Calculated properties

Crystal & Symmetry & Case & Method & Theoretical band gap [eV] \\
\hline
orthorhombic intermetallic TiAlNb$_{5}$Ru$_{7}$ & Amm2 & uniaxially strained by +3% along [010], zero transverse strain & DFT-PBE & 0.0 \\
tetragonal Mg$_{4}$CBr$_{4}$ & I4/mmm & at 6 gigapascals & GW (G₀W₀@PBE) & 2.0 \\
SiCl3 & C2/m & - & HSE06@PBE & 6.1 \\
SnGe5N8 & Pm & +1.2% biaxial strain in the (001) plane & DFT-PBE & 1.6 \\